formula, space group, method, valence spin splitting [meV], valence spin splitting coefficient α [eV Å], conduction split off energy [eV], conduction spin splitting [meV], conduction spin splitting coefficient α [eV Å]
Ba2 O6 Ta1 Y1, "C2/m, monoclinic", r2SCAN + spin-orbit coupling, 0.00, 0.00, 0.24, 0.00, 0.00